Simulation summary

gas-phase oxidative addition NbCp(CO)3 + SiH2Cl2 → Nb(SiH2Cl)CpCl(CO)3 by ωB97X-D3(BJ) => r_Si–Cl (broken bond, product geometry) 2.86 angstrom, Si–Cl Mayer bond order in the product (broken bond) 0.06, r(Nb–Si) for the bond formed in the product 2.61 angstrom, Mayer bond order of the new Nb-Si bond in the product 0.85, r(Nb–Cl) for the bond formed in the product 2.50 angstrom, Mayer bond order of the new Nb-Cl bond in the product 1.02